Compound	System	Functional	Remark	Unsigned vacuum potential jump ΔV$_{vac}$ between opposite faces [eV]
unsupported 8-cation-layer ZrO$_{2}$ (110) slab cleaved from the monoclinic P21/c phase	HCl adsorbed on both faces, 1 per 39 Å² on each	LDA on r2SCAN+rVV10 geometries	not checked against measurements; sensitive to the arrangement of H	0.00
a free-standing (001) film of 6 cation layers cut from tetragonal (P42/nmc) HfO2	indexed on a 3.6 × 3.6 × 5.2 Å cell, with 1 HCl taken up on each face per 25 Å² cell	PBEsol on r2SCAN+rVV10 geometries	not checked against measurements; the film left that phase as it relaxed, and what it became depends on the search; sensitive to the arrangement of H	0.22
a free-standing (100) film of 6 cation layers cut from monoclinic (P21/c) Hf0.5Zr0.5O2	Hf and Zr in alternate planes, with 2 HF taken up on each face per 27 Å² cell	r2SCAN on r2SCAN+rVV10 geometries	not checked against measurements; sensitive to the arrangement of H	0.00